When a neutral Ga interstitial in Ag₃GaBi₃S₈ (R-3m) (calculated in a cell of 30 atoms) is calculated with v2-sregTM, the average DOS within approximately ±0.4 eV of the Fermi level is 0.092 states/eV per atom.